Computed values

Compound & Symmetry & Case & Functional & Average nearest-neighbor outward relaxation at the defect site [Å] & Maximum change in position of a host atom [Å] \\
\hline
In6 Mg2 Sr1 & Immm, #71 & neutral vacancy on the strontium sublattice, 36 atoms/cell & r²SCAN & -0.050 & 0.153 \\
Al1 Ga3 In2 Sb6 & Pm, #6 & neutral vacancy on the gallium sublattice (site 2 of 3), 24 atoms/cell & r²SCAN & -0.183 & 0.310 \\
UPb2TeO8 & P21/c & neutral O vacancy (site 4 of 4), 24-atom cell & HSE06 & -0.079 & 0.448 \\
Al2 Mg1 Se4 & I4̄, #82 & neutral vacancy on the aluminum sublattice (site 1 of 2), 35 atoms/cell & r²SCAN & -0.281 & 1.133 \\
As4 Ca2 Co1 Ni3 & P4̄m2, #115 & neutral antisite cobalt on the arsenic sublattice (site 1 of 3), 30 atoms/cell & PBEsol & 0.002 & 0.163 \\
Pb7 Se8 Sn1 & P1̄, #2 & neutral vacancy on the lead sublattice (site 2 of 4), 32 atoms/cell & HSE06 & 0.098 & 0.337 \\
Ga3 N6 Sc2 Y1 & C2/m, #12 & neutral vacancy on the nitrogen sublattice (site 1 of 2), 36 atoms/cell & r²SCAN & 0.049 & 0.154 \\
Co3 Pd1 Pt1 & R3m, #160 & neutral antisite platinum on the palladium sublattice, 35 atoms/cell & r²SCAN & -0.003 & 0.020 \\
IrAl6Si2 & P31m & neutral Al vacancy (4-fold site), 27-atom cell & r²SCAN & 0.025 & 0.549 \\
Ru1 V15 & Pm3̄m, #221 & neutral vacancy on the vanadium sublattice (site 2 of 4), 32 atoms/cell & r²SCAN & -0.101 & 0.102 \\
As2 Bi1 La4 Se1 & P2/m, #10 & neutral vacancy on the arsenic sublattice (site 1 of 2), 32 atoms/cell & r²SCAN & 0.107 & 0.117 \\
C2 N4 Nb5 W1 & Imm2, #44 & neutral vacancy on the niobium sublattice (site 3 of 3), 24 atoms/cell & r²SCAN & 0.093 & 0.145 \\
InGa2As3 & Pmm2 & neutral Ga-on-In antisite, 24-atom cell & r²SCAN & -0.131 & 0.135 \\
As1 Bi1 In2 & P4̄m2, #115 & neutral vacancy on the indium sublattice, 32 atoms/cell & r²SCAN & -0.395 & 0.603 \\
hexagonal LaH₃O₃ & - & neutral vacancy on the lanthanum sublattice, 28 atoms/cell & r²SCAN & -0.234 & 0.862 \\
As2 Ni4 Sc1 & P4₂/mnm, #136 & neutral vacancy on the nickel sublattice, 28 atoms/cell & r²SCAN & -0.031 & 0.120 \\
Ag3 La4 Pd1 & Pmm2, #25 & neutral vacancy on the lanthanum sublattice (next to 6 Ag and 1 Pd), 32 atoms/cell & r²SCAN & 0.053 & 0.302 \\
Ge1 Na1 P1 & P3m1, #156 & neutral vacancy on the germanium sublattice, 72 atoms/cell & r²SCAN & -0.054 & 0.123 \\
Hf1 Pd2 Pt1 Te8 & P3m1, #156 & neutral vacancy on the palladium sublattice (site 1 of 2), 36 atoms/cell & r²SCAN & 0.014 & 0.130 \\
Ca2 Ir1 Sn8 & P4/mmm, #123 & neutral antisite calcium on the tin sublattice (site 3 of 3), 33 atoms/cell & r²SCAN & 0.063 & 0.207 \\
Co7 Cr1 & Fm3̄m, #225 & neutral vacancy on the cobalt sublattice (next to 12 Co), 32 atoms/cell & r²SCAN & -0.025 & 0.025 \\
Bi2 Ca3 Pd4 & C2/m, #12 & neutral vacancy on the palladium sublattice (9-fold site), 36 atoms/cell & r²SCAN & 0.054 & 0.988 \\
Sc3GaN & Pm-3m & neutral N vacancy, 35-atom cell & r²SCAN & 0.033 & 0.034 \\
Fe2NiZnN & P4/mmm & neutral Ni-on-Zn antisite, 30-atom cell & r²SCAN & -0.028 & 0.072 \\
Al3 Au8 La3 & P1̄, #2 & neutral vacancy on the aluminum sublattice (5-fold site), 28 atoms/cell & r²SCAN & 0.057 & 0.276 \\
Fe3 Pd13 & Amm2, #38 & neutral vacancy on the palladium sublattice (site 5 of 7), 32 atoms/cell & r²SCAN & -0.050 & 0.178 \\
B3 Rh1 W3 & Cmcm, #63 & neutral vacancy on the boron sublattice (next to 2 B), 42 atoms/cell & r²SCAN & -0.038 & 0.059 \\
ordered Sn₀.₁₈₇₅Si₀.₃₁₂₅Ge₀.₅ & R3m, #160 & neutral vacancy on the tin sublattice (site 1 of 3), 48 atoms/cell & r²SCAN & -0.433 & 0.544 \\
As2 In3 P1 & Cm, #8 & neutral vacancy on the indium sublattice (site 5 of 6), 36 atoms/cell & r²SCAN & -0.187 & 0.283 \\
La5P4Sb & C2/m & neutral La vacancy (next to 5 P and 1 Sb), 30-atom cell & r²SCAN & 0.103 & 0.291 \\
F6 Fr3 Lu1 & I4/m, #87 & neutral vacancy on the fluorine sublattice (6-fold site), 30 atoms/cell & r²SCAN & 0.082 & 0.082 \\
CrAu3 & I4/mmm & neutral Au vacancy (site 2 of 2), 32-atom cell & r²SCAN & -0.050 & 0.073 \\